Simulation summary

compound	symmetry	theory	result	experiment
BeC2N2	P4_2nm, No. 102	HSE	calculated least direct gap 7.72 eV	-
TlNaTe	P4/nmm, No. 129	HSE	calculated least direct gap 1.76 eV	-
HfSb2O6	P3, No. 143	HSE	calculated least direct gap 2.95 eV	-
Zr3Lu2O9	P1, No. 1	r²SCAN	calculated least direct gap 4.43 eV	-
Ba2PdPtH6	I4/mmm	HSE	calculated least direct gap 1.20 eV; density 7.01 g/cm³	-
AgCl	P6_3/mmc, No. 194	HSE	calculated least direct gap 2.39 eV	AgCl (phase not stated): smallest direct gap 5.46 eV (4.2 K, exciton peak plus binding energy, optical absorption)
HfGeTe4	Cmc2_1, No. 36	HSE	calculated least direct gap 0.77 eV	-
TaScCd2O6	P2_1/c, No. 14	r²SCAN	calculated least direct gap 3.27 eV	-
Cs2PdP2	Cmcm	HSE	calculated least direct gap 1.82 eV	-
BiSrRb	Pnma, No. 62	HSE	calculated least direct gap 1.29 eV	-
TlPtZrLi	F-43m, No. 216	HSE	calculated least direct gap 2.11 eV	-
ZnCN2	R3m, No. 160	HSE	calculated least direct gap 4.53 eV; density 3.50 g/cm³; energy above competing phases 66 meV/atom	-